DFT results

Calculations on trigonal W2TeSe2S (P3m1, trigonal) with r2SCAN+rVV10 yield a shear modulus G of 37.9 GPa, a modulus of elasticity in tension of 91.6 GPa, a Poisson coefficient of 0.21, a density ρ of 8.99 g/cm³, a bulk modulus of elasticity of 40.2 GPa and a universal anisotropy factor A_U of 4.1.
Calculations on Mg2Ir3PtGe4 (P-4m2) with DFT (r2SCAN) yield a shear modulus G of 35.2 GPa, a modulus of elasticity in tension of 98.1 GPa, a Poisson coefficient of 0.39, a density ρ of 10.8 g/cm³, a bulk modulus of elasticity of 153 GPa and a universal anisotropy factor A_U of 1.4.
With DFT (r2SCAN), we obtain for DyBi2O4I (P4/mmm) a shear modulus G of 42.0 GPa, a modulus of elasticity in tension of 106 GPa, a Poisson coefficient of 0.26, a density ρ of 8.67 g/cm³, a bulk modulus of elasticity of 66.7 GPa and a universal anisotropy factor A_U of 1.3.
With r2SCAN+rVV10, we obtain for triclinic C16H23NO8 (P1, triclinic) a shear modulus G of 5.0 GPa, a modulus of elasticity in tension of 13.2 GPa, a Poisson coefficient of 0.32, a density ρ of 1.47 g/cm³, a bulk modulus of elasticity of 11.5 GPa and a universal anisotropy factor A_U of 6.0.